DFT results

ωB97X-D3(BJ) run on gaseous SePhCl⁺, doublet, cation of: chloro(phenyl)selenium finished: center-to-ligand Se-C separation = 1.834 Å, Se-Cl internuclear distance = 2.090 Å, C–Se–Cl angle = 104 degrees